BEEF-vdW predicts that SrGeO3 [Pm-3m] has a reflectivity R(λ = 589 nm) of 13.33 %, an optical constant n at 589 nm of 2.099, an extinction coefficient at 589 nm of 0.287, an optical constant n at 193 nm of 2.296 and an extinction coefficient at 193 nm of 0.551.